Calculated properties

At the r²SCAN+rVV10 level, the (001) surface of VP4 (C2/c) (10.8 Å film) shows a density of states within about 0.2 eV of the Fermi level of 0.421 states/eV per atom. At the PBEsol level, the (100) orthorhombic Pd2PtGe2 surface (Cmc21) (7.6 Å thick film) (remark: doubtful) shows a density of states within about 0.2 eV of the Fermi level of 0.452 states/eV per atom. At the LDA level, the (100) tetragonal ZrTiCu surface (P4/nmm) (7.6 Å thick film) shows a density of states within about 0.2 eV of the Fermi level of 1.214 states/eV per atom. According to HSE06, the (110) tetragonal Ta4MoCr surface (P4/mmm) (4.5 Å thick film) (remark: doubtful) has a density of states within about 0.2 eV of the Fermi level of 0.693 states/eV per atom. At the PBEsol level, the (100) tetragonal NiFe surface (P4/nmm) (6.1 Å thick film) shows a density of states within about 0.2 eV of the Fermi level of 1.127 states/eV per atom, a spin polarisation near the Fermi level of -65.37 % and a largest spin moment on one atom of 2.803 μB. According to r2SCAN, a (111) film of WMo (about 7 Å thick) has a density of states within about 0.2 eV of the Fermi level of 0.802 states/eV per atom. At the HSE06 level, the (10-10) surface of Ca2Pd6As3 (P-62m) (18.9 Å film) shows a density of states within about 0.2 eV of the Fermi level of 0.214 states/eV per atom. According to MVS, the (10-10) hexagonal Y3CBi surface (P63/mmc) (17.5 Å thick film) has a density of states within about 0.2 eV of the Fermi level of 0.820 states/eV per atom. According to WC, the (110) tetragonal MgSc2Hf surface (P4/mmm) (11.3 Å thick film) has a density of states within about 0.2 eV of the Fermi level of 1.422 states/eV per atom. According to r²SCAN+rVV10, the (100) orthorhombic Ti2RuCoSi2 surface (Pmn21) (5.7 Å thick film) has a density of states within about 0.2 eV of the Fermi level of 0.455 states/eV per atom. According to r2SCAN, the (001) surface of ZrPtGa2 (Pnma) (19.7 Å film) has a density of states within about 0.2 eV of the Fermi level of 0.362 states/eV per atom. According to r2SCAN, Zr6SnBi2 (P-62m) has a density of states within about 0.2 eV of the Fermi level of 0.367 states/eV per atom. At the optB88-vdW level, the (11-20) surface of Ba6IrPt (R-3) (11.4 Å film) shows a density of states within about 0.2 eV of the Fermi level of 0.906 states/eV per atom. According to HSE06, the (010) orthorhombic CaMg5Pt6 surface (Cmmm) (12.7 Å thick film) (remark: doubtful) has a density of states within about 0.2 eV of the Fermi level of 0.260 states/eV per atom. According to HSE03+SOC, the (100) surface of W2CoPt (I4/mmm) (5.6 Å film) (remark: doubtful) has a density of states within about 0.2 eV of the Fermi level of 0.680 states/eV per atom. At the WC level, a (0001) film of MoRu2 (about 13 Å thick) shows a density of states within about 0.2 eV of the Fermi level of 0.991 states/eV per atom. According to r2SCAN, monoclinic Zr4BTe4 (C2/m) has a density of states within about 0.2 eV of the Fermi level of 0.313 states/eV per atom. According to r²SCAN+D3(BJ), an isolated sheet of monoclinic Pt3TaTeSe7 (Pm) (layer count 1) has a density of states within about 0.2 eV of the Fermi level of 0.370 states/eV per atom. At the PBEsol level, the (001) surface of In4Bi (C2/m) (5.5 Å film) (remark: doubtful) shows a density of states within about 0.2 eV of the Fermi level of 0.418 states/eV per atom. At the PBEsol level, the (001) tetragonal LaIr4B4 surface (P42/n) (4.0 Å thick film) shows a density of states within about 0.2 eV of the Fermi level of 0.419 states/eV per atom. At the r²SCAN+rVV10 level, the (10-10) rhombohedral Ta6Mo surface (R-3) (10.5 Å thick film) shows a density of states within about 0.2 eV of the Fermi level of 1.087 states/eV per atom. According to r2SCAN, the (110) surface of Mg4ZnGa (P4/mmm) (11.5 Å film) (remark: doubtful) has a density of states within about 0.2 eV of the Fermi level of 0.410 states/eV per atom. At the vdW-DF-cx level, a (101) surface slab of Sc3PdGa2 (~9 Å thick ({310} of the parent cubic lattice), outermost Ga replaced by Pb) shows a density of states within about 0.2 eV of the Fermi level of 0.720 states/eV per atom. According to r2SCAN, a (001) surface slab of CoNi2 (~12 Å thick ({111} of the parent cubic lattice), outermost Ni replaced by Fe) has a density of states within about 0.2 eV of the Fermi level of 0.834 states/eV per atom, a spin polarisation near the Fermi level of -68.66 % and a largest spin moment on one atom of 3.012 μB. At the MS-B86bl level, CaPdNiP2 (I-4m2) shows a density of states within about 0.2 eV of the Fermi level of 0.421 states/eV per atom. At the HSEsol level, the (101) tetragonal Ti5In4Al surface (P4/mmm) (11.6 Å thick film) shows a density of states within about 0.2 eV of the Fermi level of 0.568 states/eV per atom. At the HSE06 level, the (100) tetragonal BaAg2GaSn surface (P4/nmm) (4.7 Å thick film) shows a density of states within about 0.2 eV of the Fermi level of 0.406 states/eV per atom. At the PBEsol level, the (001) tetragonal CoPt2 surface (I41/amd) (5.7 Å thick film) shows a density of states within about 0.2 eV of the Fermi level of 1.665 states/eV per atom, a spin polarisation near the Fermi level of -57.07 % and a largest spin moment on one atom of 2.129 μB. At the LDA level, hexagonal GdGa2 (P6/mmm) shows a density of states within about 0.2 eV of the Fermi level of 0.519 states/eV per atom, a mean Fermi velocity of 4.701 10⁵ m/s, a spin polarisation near the Fermi level of -24.25 % and a largest spin moment on one atom of 6.966 μB. According to WC, the (10-11) trigonal Ba3Sr2In4 surface (P-3m1) (9.2 Å thick film) has a density of states within about 0.2 eV of the Fermi level of 0.567 states/eV per atom. At the PBEsol level, orthorhombic BaSr2Pd (Cmcm) shows a density of states within about 0.2 eV of the Fermi level of 0.570 states/eV per atom, a shear modulus (Hill average) of 9.98 GPa, a Young's modulus (Hill average) of 25.29 GPa, a Poisson's ratio (Hill average) of 0.267, a longitudinal speed of sound in a polycrystal of 2.648 km/s and a transverse speed of sound in a polycrystal of 1.494 km/s. According to r2SCAN, the (001) monoclinic CoNiSi2 surface (P21) (8.8 Å thick film) has a density of states within about 0.2 eV of the Fermi level of 0.476 states/eV per atom.